SnZrO3 in P4mm, #99, uniaxially strained by +0.5% along [110]
functional: DFT-r2SCAN
m_h* (harmonic average over directions): 0.549 m₀

Pb3Cd3S2Se4 in P-3m1, #164
functional: DFT-PBEsol
remark: doubtful: the gap is so narrow that the bands may be inverted
m_h* (harmonic average over directions): 0.235 m₀

CsMg2Cd2As3 in P4mm, #99
functional: DFT-r2SCAN
m_h* (harmonic average over directions): 0.429 m₀
Hill shear modulus: 18.41 GPa
VRH Young's modulus: 45.91 GPa
energy difference ΔE with respect to the P-4m2 phase: 5.82 meV per atom
isotropic Poisson ratio (VRH): 0.247

C12H10Cl2HgN2O4 in P-1, at 2 GPa
functional: HSE06+D3(BJ)
remark: doubtful
m_h* (harmonic average over directions): 1.693 m₀

Ga5Al3Te3Se5 in P3m1, #156, sheared by +1.2% between the [11-20] and [1-100] axes
functional: rev-vdW-DF2
m_h* (harmonic average over directions): 0.285 m₀
E(ε) − E(0): 0.365 meV per atom
shear stress: 0.363 GPa

Be3Zn4S5Se2 in R3m, #160, sheared by +6.75% between the [1-100] and [0001] axes
functional: DFT-r2SCAN
m_h* (harmonic average over directions): 0.556 m₀
E(ε) − E(0): 9.385 meV per atom
shear stress: 2.435 GPa

CaAsO3 in R-3
functional: PBEsol+D3(BJ)
remark: doubtful
m_h* (harmonic average over directions): 1.060 m₀

C10H8Cl2CuI2N2 in P-1, #2
functional: HSE06+D3(BJ)
remark: doubtful
m_h* (harmonic average over directions): 1.711 m₀

SrCuSeF in P4/nmm, #129, under biaxial strain of -0.75% in the (001) plane
functional: DFT-r2SCAN
remark: doubtful
m_h* (harmonic average over directions): 0.761 m₀

C16H11IO in P1
functional: r2SCAN+D3(BJ)
m_h* (harmonic average over directions): 2.422 m₀

CaMgTi4O10 in Amm2, #38, uniaxially strained by -0.5% along [001]
functional: r2SCAN+D3(BJ)
m_h* (harmonic average over directions): 2.467 m₀
E(ε) − E(0): 0.112 meV per atom
uniaxial tensile stress (negative in compression): -0.529 GPa

MgZn6Te7 in R3m, #160, under biaxial strain of +0.75% in the (11-20) plane
functional: DFT-PBEsol
m_h* (harmonic average over directions): 0.217 m₀
E(ε) − E(0): 0.809 meV per atom
average in-plane stress (σ_xx + σ_yy)/2 (tensile > 0): 0.671 GPa